## tetragonal zinc indium tin arsenide ZnIn<sub>2</sub>SnAs<sub>4</sub> (No. 121), holes
HSE06 + spin-orbit coupling results
maximum PF/τ at 300 K with a Seebeck coefficient of at least 100 μV/K in magnitude: 5.4 ×10¹⁰ W/(m K² s)
maximum PF/τ at 600 K with a Seebeck coefficient of at least 100 μV/K in magnitude: 24 ×10¹⁰ W/(m K² s)